r²SCAN gives an As atom occupying a Zn lattice site in rhombohedral ZnInGaO4 (IGZO) (R3m, no. 160) (ordered cell, defect charge +3) a nearest-neighbor As–O distance (3 O atoms) of 1.72 angstrom, an As–O bond-stretching force constant (3 nearest O neighbours) of 23.9 eV/Å², an As–O distance (4th nearest O atom) of 1.73 angstrom, a k_stretch(As–O) for the 4th nearest O of 21.0 eV/Å², an As–O distance (5th nearest O atom) of 2.60 angstrom and a k_stretch(As–O) for the 5th nearest O of -2.5 eV/Å².